First-principles data

When the Zn solute atom at the (100) surface of copper (Fm-3m) (Zn terrace adatom, non-reconstructed (9 -1 1) slab, steps ∥ [011], 11.4 Å terraces, 7.6 Å of step per adatom) is calculated with DFT-PBEsol (remark: converged only to about 0.04 eV), the WF shift vs. the pristine surface is -0.21 eV.